Computed values

a regular Si-O bond near the interface of SiO2 on GaN(1-100) (1.3 Å into the amorphous SiO2 from interface 1, total charge 0, reaction: Si-O + H2 → Si-H + H-O) was studied in HSE06 + transition-state theory with a kT/h prefactor (remark: one path at one site in one model; not checked against measurements), where its lg(k_f/s⁻¹), ZPE-corrected, at 125 °C equals -24.3, its lg(k_f/s⁻¹), ZPE-corrected, at 400 °C equals -8.9, its log10 k_r (s⁻¹, ZPE-corrected, T = 125 °C) equals -3.4 and its log10 k_r (s⁻¹, ZPE-corrected, T = 400 °C) equals 3.5. a near-interface As dangling bond back-bonded to one Al, one Ga and one In in Al2O3/As-terminated In0.5Ga0.5As(001) (1.0 Å into the In0.5Ga0.5As from interface 2, the lower As-terminated (001) face of In0.5Ga0.5As against Al2O3, total charge 0, reaction: As• + NH3 → As-NH2 + H) was studied in RPBE + transition-state theory with a kT/h prefactor (remark: one path at one site in one model; the bonds that change differ from those named; the released atom ends up bonded, not free; not checked against measurements), where its lg(k_f/s⁻¹), ZPE-corrected, at 125 °C equals 3.3, its lg(k_f/s⁻¹), ZPE-corrected, at 400 °C equals 7.5, its log10 k_r (s⁻¹, ZPE-corrected, T = 125 °C) equals -1.5 and its log10 k_r (s⁻¹, ZPE-corrected, T = 400 °C) equals 4.6. a normal near-interfacial Si-Si bond in a nitrided-SiO2-on-Si structure ((001) orientation) (1.2 Å into the Si from interface 1, total charge 0, reaction: Si-Si + NH3 → Si-NH2 + H-Si) was studied in HISS + transition-state theory with a kT/h prefactor (remark: one path at one site in one model; not checked against measurements), where its lg(k_f/s⁻¹), ZPE-corrected, at 125 °C equals -14.3, its lg(k_f/s⁻¹), ZPE-corrected, at 400 °C equals -2.9, its log10 k_r (s⁻¹, ZPE-corrected, T = 125 °C) equals -6.7 and its log10 k_r (s⁻¹, ZPE-corrected, T = 400 °C) equals 1.5. Within HSE06 + transition-state theory with a kT/h prefactor, a Si dangling bond (backed by two Ge and one Si) near the interface of HfO2/SiO2 on Si0.75Ge0.25(001) strained to Si (0.6 Å into the Si0.75Ge0.25 from interface 4, the lower (001) face of Si0.75Ge0.25 against SiO2, total charge -1, reaction: Si-H + H in a bond of the channel → bare Si + H2) (remark: one path at one site in one model; the bonds that change differ from those named; this method missed its lab check) is found to have a lg(k_f/s⁻¹), ZPE-corrected, at 125 °C of 0.3, a lg(k_f/s⁻¹), ZPE-corrected, at 400 °C of 5.7, a log10 k_r (s⁻¹, ZPE-corrected, T = 125 °C) of 8.4 and a log10 k_r (s⁻¹, ZPE-corrected, T = 400 °C) of 10.5. an O dangling bond (backed by one Si) near the interface of SiO2 on Si0.75Ge0.25(001) strained to Si (5.3 Å into the amorphous SiO2 from interface 1, total charge 0, reaction: O-H + H′2 → O-H′ + HH′) was studied in r²SCAN+rVV10 + transition-state theory with a kT/h prefactor (remark: one path at one site in one model; the reactants have a lower arrangement; the same calculation in HSE06 missed its lab check), where its lg(k_f/s⁻¹), ZPE-corrected, at 125 °C equals -20.8 and its lg(k_f/s⁻¹), ZPE-corrected, at 400 °C equals -6.8. regular O atom near the a-HfO2/a-InGaZnO4 interface (2.8 Å into the amorphous InGaZnO4 from interface 2, total charge +1, reaction: O-H → H on another O, sought towards the channel's middle) was studied in HSE06 + transition-state theory with a kT/h prefactor (remark: one path at one site in one model; not checked against measurements), where its lg(k_f/s⁻¹), ZPE-corrected, at 125 °C equals 8.1 and its lg(k_f/s⁻¹), ZPE-corrected, at 400 °C equals 10.3. near-interface oxygen vacancy in a-SiO2/a-InGaZnO4, structural model 2 (1.3 Å into the amorphous InGaZnO4 from interface 2, total charge +2, reaction: H in the O vacancy + H on a nearby anion → the vacancy + H2) was studied in r²SCAN + transition-state theory with a kT/h prefactor (remark: one path at one site in one model; the reactants have a lower arrangement; not checked against measurements), where its lg(k_f/s⁻¹), ZPE-corrected, at 125 °C equals 10.9 and its lg(k_f/s⁻¹), ZPE-corrected, at 400 °C equals 11.9. an O vacancy near the interface of amorphous HfO2 on amorphous Al2O3 (0.9 Å into the amorphous HfO2 from interface 1, total charge +2, reaction: H in the O vacancy + H on a nearby anion → the vacancy + H2) was studied in HISS + transition-state theory with a kT/h prefactor (remark: one path at one site in one model; may include a change elsewhere in the stack; not checked against measurements), where its lg(k_f/s⁻¹), ZPE-corrected, at 125 °C equals -3.4 and its lg(k_f/s⁻¹), ZPE-corrected, at 400 °C equals 3.5. Within r²SCAN + transition-state theory with a kT/h prefactor, a three-Ga-backed N dangling-bond trap near Si3N4 on polar-face GaN (0.9 Å into the GaN from interface 2, the N face, (000-1), of GaN against Si3N4, total charge 0, reaction: N-H + H′2 → N-H′ + HH′) (remark: one path at one site in one model; not checked against measurements) is found to have a lg(k_f/s⁻¹), ZPE-corrected, at 125 °C of -13.0, a lg(k_f/s⁻¹), ZPE-corrected, at 400 °C of -2.2, a log10 k_r (s⁻¹, ZPE-corrected, T = 125 °C) of -3.6 and a log10 k_r (s⁻¹, ZPE-corrected, T = 400 °C) of 3.4. a silicon dangling bond back-bonded to three silicon atoms near the interface of HfSiO4 with Si(001) (0.6 Å into the Si from interface 1, the upper (001) face of Si against HfSiO4, total charge 0, reaction: Si• + HF → Si-F + H) was studied in HSE06 + transition-state theory with a kT/h prefactor (remark: one path at one site in one model; the released atom ends up bonded, not free; more than one step, with one saddle converged; not checked against measurements), where its lg(k_f/s⁻¹), ZPE-corrected, at 125 °C equals -0.7, its lg(k_f/s⁻¹), ZPE-corrected, at 400 °C equals 5.1, its log10 k_r (s⁻¹, ZPE-corrected, T = 125 °C) equals 7.1 and its log10 k_r (s⁻¹, ZPE-corrected, T = 400 °C) equals 9.7. Within HISS + transition-state theory with a kT/h prefactor, regular Si–Si bond near the Si(001)/Si4O5N2 interface (0.1 Å into the amorphous Si4O5N2 from interface 2, total charge 0, reaction: Si-Si + HF → Si-F + H-Si) (remark: one path at one site in one model; the reactants have a lower arrangement; not checked against measurements) is found to have a lg(k_f/s⁻¹), ZPE-corrected, at 125 °C of -6.2 and a lg(k_f/s⁻¹), ZPE-corrected, at 400 °C of 1.8. Si dangling bond back-bonded to two Si and one O near the HfO2/Si(001) interface (0.4 Å into the Si from interface 1, the upper (001) face of Si against HfO2, total charge +1, reaction: among the atoms of Si-H + H in a bond of the channel, a step that breaks Si-H, Si-O and Si-H and forms Si-Si, Si-H, O-H and Hf-O) was studied in HISS + transition-state theory with a kT/h prefactor (remark: one path at one site in one model; a more direct path may be much lower; not checked against measurements), where its lg(k_f/s⁻¹), ZPE-corrected, at 125 °C equals -26.0, its lg(k_f/s⁻¹), ZPE-corrected, at 400 °C equals -9.9, its log10 k_r (s⁻¹, ZPE-corrected, T = 125 °C) equals -13.5 and its log10 k_r (s⁻¹, ZPE-corrected, T = 400 °C) equals -2.5.